Crystal; Space group; System; Functional; Remark; Result
Sc2CrSbO8; Cmmm, #65; -; DD-RSH-CAM; -; "calculated gap between filled and empty levels 0.884 eV; largest spin moment on one atom 1.694 μB"
InGa4AlSb6; P2, #3; Va_Ga^× center (site 1 of 2), 24-atom cell; GGA-PBEsol; -; calculated gap between filled and empty levels 0.000 eV
VMo2; -; (010)-cut slab, about 11 Å thick ({110} on the underlying cubic axes), with Nb for the outermost V; rMS-RPBEl; -; work function 4.42 eV
Ag2In; P-6m2, #187; Sn_In center (site 1 of 3), 1 in 16; PET-OMat-S (machine-learned potential); -; substitution energy 0.17 eV
La2Zr2GeO9; C2/m, #12; N_O center (site 3 of 7), 1 in 18; GGA-PBEsol; -; "net spin moment of the cell 1 μB; largest spin moment on one atom 0.552 μB"
ZrTiMoPd (110) surface; F-43m, #216; 4.5 Å film; r2SCAN meta-GGA; -; calculated band gap 0.00 eV
ordered MoS1.5Te0.5; C2/m, #12; Mo_Te^× center, 24-atom cell; HSE06 hybrid DFT; -; "calculated widest gap near the Fermi level 0.705 eV; calculated gap between filled and empty levels 0.705 eV; net spin moment of the cell 2 μB; largest spin moment on one atom 2.208 μB"
Pd3AgZn (001) surface; C2/m, #12; 14.1 Å film; HSE06 hybrid DFT; -; density of states within about 0.2 eV of the Fermi level 0.242 states/eV per atom
CsBeCuS2; Cmme, #67; -; HSE12s+SOC; -; "calculated widest gap near the Fermi level 3.139 eV; calculated gap between filled and empty levels 3.139 eV"
TiAl2; I4/mmm, #139; Va_Al^× center, 27-atom cell, Ti-rich; mBEEF; doubtful: it includes the strain energy of another functional's geometry; formation energy 1.22 eV
CdIn2O4; I41/amd, #141; Pd_In center, 1 in 8; HSE06 hybrid DFT; -; "calculated widest gap near the Fermi level 2.138 eV; calculated gap between filled and empty levels 0.000 eV"
B4PAs2Sb; R3m, #160; -; GGA-PBEsol; -; formation energy 0.05 eV/atom
Nb3AuN; R-3m; In substituting for Au, 1 in 7; PET-MAD-S 1.6 (machine-learned potential); -; substitution energy -0.08 eV
IrPd2AgO6; R3; -; r2SCAN meta-GGA; -; "elastic constant C33 165.2 GPa; elastic constant C44 11.18 GPa; Poisson's ratio (Hill average) 0.436; longitudinal speed of sound in a polycrystal 4.682 km/s; transverse speed of sound in a polycrystal 1.572 km/s; elastic Debye temperature 234.1 K"
LiScNiSi; F-43m; -; PBEsol0; -; "calculated widest gap near the Fermi level 1.492 eV; calculated gap between filled and empty levels 1.492 eV"
BiSeBr; P63mc, #186; two-dimensional crystal, 4 layers; HSE06+D3; -; "mean distance to the nearest neighbour 2.905 Å; height between the outermost atoms 23.22 Å; mean spacing of the layers 6.598 Å"